Computed values

* alpha-quartz SiO2 in P3221, B on Si's site, charge +1, spin 1, about C2 symmetry: hybrid DFT (HSE06) (remark: a lower, rearranged state exists; HSE06, which gave the structure, may spread the hole too far) sum of B atomic spin populations -0.04 electrons, sum of O atomic spin populations 2.05 electrons, sum of Si atomic spin populations -0.01 electrons
* non-crystalline In–Ga–Zn oxide with [In]:[Ga]:[Zn] = 3:1:2, In atom (bonded to 5 O; to 6 O without the defect; 2.45 Å from the defect) at an O vacancy holding two H (charge +2; as one H on metal and a hydroxyl; the missing O was bonded to 2 In and 1 Ga; nearest metals Ga at 1.8 Å, In at 2.2 Å, In at 2.4 Å, Ga at 3.4 Å and Zn at 3.5 Å): LAK on r²SCAN geometries (remark: such values missed their lab check, which had only other elements; a learned potential made the glass) ¹¹⁵In nuclear quadrupole coupling constant (C_Q) -209 MHz
* AlMe3 adsorbed on hydroxylated α-Al2O3(0001), with 15.3 bridging OH per nm², molecular adsorption, coverage 0.73 nm⁻²: RPBE-D3//r²SCAN+rVV10 (remark: not checked against measurements; counts from the monomer, though the vapour can be largely dimers) adsorption energy, defined as E(adsorbate/surface) − E(surface) − E(free adsorbate) -1.49 eV
* clean Si(111)-2×2 with adatoms, band of the twist of SiH2 bonded to C and Si (mixed with the rock of CH3 bonded to Si; one mode per cell) at the reacting site after the step SiH3CH3(g) → SiH2CH3* + H* (at an adatom and the nearest rest atom (bare Si and bare Si)), cell covering 1.5 square nanometres: r²SCAN+rVV10 (remark: the product may have lower forms) contribution of the assigned motion to the band 70 %
* bare, distorted (100) surface of cubic TaN, surface Ta atom (bonded to 5 N, and to N of the adsorbate; 0.5 Å below the adsorbate-free surface's top heavy atom; one of 2 alike) beside intact adsorbed NH2, θ = 0.65 nm⁻²: RPBE ΔSCF on r²SCAN+rVV10 geometries (remark: its lab check passed, but had no case like this; the thin slab distorts; the surface is metastable, as it has a lower form; the slab is probably too thin, so it may be 0.4 eV off) Ta 4f7/2 binding energy shift relative to the substrate peak -0.28 eV
* β-Si₃N₄(0001) terminated with 6.0 NH₂/nm² and 6.0 NH/nm², etch step (*N)2(*NH)Si(NH2) + HF(g) → (*N)2SiF(NH2)···*NH2 (HF adding across the Si-N back bond (to *NH)), simulation cell with a 1.50 nm² cross-section parallel to the surface: rev-vdW-DF2//r²SCAN+rVV10 (remark: not checked against measurements) E_ads of the reactant prior to reaction (more negative = stronger binding) -0.73 eV, E(product) − E(separated reactants) 0.30 eV
* the reaction Si2H6* → SiH3SiH2* + H* on Ru(0001) precovered with 11.8 Si per nm², 1.02 nm² cell: RPBE//rev-vdW-DF2 (remark: the surface itself rearranges; the layer rearranges into a lower form than its reference; the layer has a lower arrangement that the search missed) reverse activation barrier from the separately adsorbed products 1.71 eV
* elementary step CNH* + * → CN* + H* on Mo(111): harmonic transition-state theory on rev-vdW-DF2 (remark: this method missed its lab check on barriers) log10 of the forward rate constant in s⁻¹ at 200 °C 5.3, log10 of the forward rate constant in s⁻¹ at 300 °C 6.7, log10 of the forward rate constant in s⁻¹ at 400 °C 7.6, log10 of the backward rate constant in site⁻¹ s⁻¹ at 300 °C and unit coverages -0.2
* InGaZnO₄ in a low-density amorphous state at 4.75 g/cm³, Ga atom (bonded to 4 O at 1.83 to 1.87 Å) (the higher in coupling of 2 such), non-defective cell, melt-quench realization 5: DFT (r2SCAN) (remark: such values missed their lab check; a learned potential made the glass) gallium-71 quadrupolar coupling C_Q 7.7 MHz, EFG asymmetry parameter η 0.20
* outward diffusion of C at the Si-terminated tetragonal WSi2(112) surface, 1.2 C atoms/nm², from its most stable site up to 2.15 Å deep to that on the surface: r²SCAN+rVV10 on rescaled rev-vdW-DF2 geometries (remark: not checked against measurements; a lower route may have been missed) ZPE-uncorrected overall barrier 0.40 eV
* the reaction CH3C(C)C* → CH2C(C)C* + H* on Ni(111): rev-vdW-DF2 (remark: this method missed its lab check) activation energy from the adsorbed reactant 1.32 eV
* m-HfO₂, cobalt interstitial (Coᵢ), charge +2, spin 1/2, about Ci symmetry, nucleus: O with 4 Hf at 2.17 to 2.23 Å, 3.1 Å from the atom with the most spin, mean of 2 alike: hybrid DFT (HSE06) ¹⁷O principal hyperfine coupling constant (smallest in magnitude) 0.15 MHz, ¹⁷O principal hyperfine coupling constant (middle by magnitude) 0.24 MHz, largest-magnitude principal value of the ¹⁷O hyperfine tensor -1.48 MHz, core correction A1c to the ¹⁷O Fermi-contact hyperfine coupling 0.16 MHz
* rutile-type TiO₂ with 2 substitutional Al on the Ti sublattice and 1 vacancy on the O sublattice per 8-formula-unit cell, coherent epitaxial (101) film on RuO₂, most stable of the arrangements tested, P1 structure, in the ideal rutile frame: DFT (PBEsol) (remark: not checked against measurements; undoped rutile TiO2 comes out much too soft; includes local shifts around the defects) polar displacement parallel to a averaged over titanium sites 0.039 angstrom, mean Ti polar displacement ⟨ub⟩ 0.037 angstrom, average polar displacement of Ti along c 0.046 angstrom, P_ion (formal charges) 12.7 μC cm⁻²
* aqueous-phase scission of the gallium–arsenic bond in Ga(OH)₂(H₂O)-AsH₂ (a molecular model for GaAs) by the OH⁻ ion, no further explicit waters, etchant at 1 mol/L, hydrolysis: LC-ωPBE-D3(BJ)/SMD//B3LYP-D4 (remark: this method missed its lab check; includes the metal's uptake of water; the metal may hold too few waters; with so few waters the separated reactants lie too high, so the etchant seems too reactive) Gibbs free energy of the reactant complex relative to the separated reactants at 25 °C -88.0 kJ mol⁻¹, TS1 Gibbs energy minus the sum of the isolated reactant Gibbs energies (Ga-O formation, Ga-As scission, T = 25 °C) 5.6 kJ mol⁻¹, Gibbs energy of the intermediate relative to the separated reactants (with the bond broken and no new group other than water on the metal, 25 °C) -16.9 kJ/mol, ΔG(separated reactants → product complex) at 25 °C -92.4 kJ mol⁻¹
* β-Ga2O3 in C2/m, vacancy of Ga, on the Ga site with 4 O neighbours at a mean 1.84 Å, net spin 2 μB at charge +1 and 1 μB at charge 0: hybrid DFT (HSE06) (remark: the same atoms are lower as another defect; one charge is never the lowest (negative U); such energies were too low in their lab check) vertical transition energy for radiative electron capture, initial charge state +1 1.14 eV, vertical absorption energy for exciting an electron from the defect at charge 0 to the conduction band 3.82 eV
* EI fragmentation ZrCl₃(NCO) + e⁻ → [NCO]⁺ + ZrCl₃ + 2e⁻ (gas phase): PBE0-D3(BJ)//ωB97X-D3(BJ) (remark: not checked against measurements) thermochemical onset at 0 K 16.72 eV
* V_O defect in the interface region of a-HfO₂ on a-InGaZn₄O₇, distance to interface 1 = 1.8 Å, in a-InGaZn₄O₇, nearest neighbors 1 × Ga, 1 × In, 2 × Zn: hybrid DFT (HSE06) (remark: one site in one model) total spin magnetization in charge state 0 0.00 μ_B, smallest Zn-Zn interatomic distance across the vacant site (charge state 0) 2.97 angstrom
* gas-phase dissociative ionization e⁻ + GeH2(OMe2) → GeH2 + Me2O⁺ + 2 e⁻: B2GP-PLYP-D3(BJ)//ωB97X-D3(BJ) (remark: not checked against measurements) thermochemical onset at 0 K 10.56 eV
* gas-phase reaction Zr(MeCp)Et3 → Zr(MeCp)HEt2 + C2H4: transition-state theory on ωB97M-V (remark: not checked against measurements; the saddle lies below the separated products) lg(k∞/s⁻¹) at T = 200 °C 1.3, lg(k∞/s⁻¹) at T = 300 °C 3.3, lg(k∞/s⁻¹) at T = 400 °C 4.7
* second transition state in the aqueous cleavage of the Si-O bond of Si(OSiH3)(OH)2-OSiH3 (a cluster model of SiO2) by HF with acetic acid, 3 further explicit waters, etchant at 1 mol/L, its parts already together, associative path; at this point: H transfer: B3LYP-D4/C-PCM internuclear distance of the scissile Si–O bond to the leaving group 1.843 angstrom, imaginary frequency magnitude 302 cm-1
* MgCp2 adsorbed on bare MgO(100), molecular adsorption, coverage 0.71 nm⁻²: r²SCAN+rVV10 (remark: not checked against measurements) adsorption energy, defined as E(adsorbate/surface) − E(surface) − E(free adsorbate) -0.58 eV
* wurtzite-type BeO with magnesium substituted on 8.33% of the cation sites, no applied stress, one SQS realization with cell contents Be₄₄Mg₄O₄₈: r²SCAN+rVV10 (remark: not checked against measurements) piezoelectric coupling coefficient kt^2 1.7 %
* bare NiAl(110), Al atom (bonded to H and N, and to 2 Ni of the surface) of intact adsorbed AlH3(NMe3), coverage 1.08 per nm²: r²SCAN ΔSCF on r²SCAN+rVV10 geometries (remark: its lab check passed, but had no case like this; its calibration, in a metal, may not carry over) Al 2p3/2 binding energy (referenced to the Fermi level, calibrated to one measured line) 73.24 eV
* TiSi2 in Cmcm, off-center F on Si's site, the 4c Si site whose nearest neighbor is Si at 2.51 Å: r²SCAN + defect scattering theory (remark: not checked against measurements) direction-averaged residual resistivity per atomic percent in the dilute limit 58.0 μΩ cm per at.%, a-axis residual resistivity per atomic percent in the dilute limit 38.2 μΩ cm per at.%, residual resistivity increase per at.% of defects along [010], dilute limit 104 μΩ cm per at.%, c-axis residual resistivity per atomic percent in the dilute limit 31.1 μΩ cm per at.%
* [Al(H₂O)₆]³⁺ + NCS⁻ ⇌ [Al(NCS)(H₂O)₅]²⁺ + H₂O in water, ligand, in any protonation state: thiocyanate: ωB97M-V/SMD//B3LYP-D4 with 12 explicit outer waters (remark: this method missed its lab check; the method's mean absolute error on like measurements is 1.8 log units) log₁₀ K_bind (25 °C) 0.4, standard reaction Gibbs energy at 25 °C -2.2 kJ mol⁻¹
* the reaction CCCCC* → CCCC* + C* on Al-terminated Al3Ta(110): optB88-vdW//rev-vdW-DF2 (remark: not checked against measurements) ΔrE for separately adsorbed species 0.67 eV
* CHOH on Si-terminated RhSi(011) in the MnP structure, indexed with b < a < c: r²SCAN+rVV10//rev-vdW-DF2 (remark: the same calculation in rev-vdW-DF2 missed its lab check) E_form (ref. CH₄(g), H₂O(g), H₂(g)) 1.65 eV
* non-crystalline In–Ga–Zn oxide with [In]:[Ga]:[Zn] = 2:3:1, O atom (bonded to 1 In, 1 Ga and 1 Zn; to 1 In and 2 Ga without the defect; 2.58 Å from the defect) at interstitial H (charge -1; as H on metal; nearest metals Ga at 1.6 Å, Zn at 1.7 Å, Ga at 2.5 Å, Ga at 3.0 Å and In at 3.0 Å): DFT (r2SCAN) (remark: such values missed their lab check; a learned potential made the glass; usually not the lowest form at this charge; includes a lasting rearrangement of the glass; the sign means little, as η is near 1) nuclear quadrupole coupling constant C_Q of ¹⁷O 3.99 MHz, EFG asymmetry parameter η 0.94
* gas-phase dissociation Hf(OMe)4(NHMe2) → Hf(OMe)3(NHMe2) + OCH3: B2GP-PLYP-D3(BJ)//ωB97X-D3(BJ) (remark: not checked against measurements) bond dissociation energy (BDE) at 0 K 5.22 eV
* H-terminated Si₀.₅Ge₀.₅(100)-(2×1) (one H per dimer atom), surface Si atom (bonded to 2 Ge, and to 2 F of the adsorbate; level with the adsorbate-free surface's top heavy atom) beside reacted F2 (split into 2 × F (on Si)), θ = 0.82 nm⁻²: HSE06 ΔSCF on r²SCAN+rVV10 geometries (remark: one random arrangement of the alloy; other products may be lower) Si 2p3/2 binding energy (referenced to the vacuum level of the adsorbate-free surface, calibrated to one measured line) 106.24 eV, Si 2p3/2 binding energy shift relative to the substrate peak 2.23 eV
* a single Ni adatom on Cu(111) under 1.5% of biaxial tension: RPBE (remark: not checked against measurements) adatom migration barrier for hopping in the most favourable direction 0.046 eV
* O₂Zr in Pca2₁, ruthenium incorporated on the zirconium sublattice (Ru_Zr): hybrid DFT (HSE06) shortest Ru–O separation, defect charge +3 1.69 angstrom, displacement of Ru from the lattice site in charge state +3 0.29 angstrom, shortest Ru–O separation, defect charge +2 1.75 angstrom, displacement of Ru from the lattice site in charge state +2 0.27 angstrom, shortest Ru–O separation, defect charge +1 1.87 angstrom, displacement of Ru from the lattice site in charge state +1 0.31 angstrom